First-principles data

Q: What does RPBE give for the $\mathrm{Mg_{B}}$–$\mathrm{C_{B}}$ complex in hexagonal boron nitride (C1-symmetric configuration, charge 0, at the experimental lattice)?
A: The shortest C–N bond length at the defect is 1.308 Å.

Q: What does r2SCAN+rVV10 give for a C atom (bonded to N and 3 C) of intact adsorbed tBuNH2 on hydroxylated monoclinic HfO2(-111), with 2.3 terminal OH and 2.3 bridging OH per nm² (coverage 0.76 per nm²)?
A: The bond length d(C-N) is 1.50 Å, the minimum C–C bond length is 1.52 Å, the max. C-C bond distance is 1.53 Å and the z coordinate relative to the highest non-hydrogen atom of the slab without adsorbate is 1.8 Å.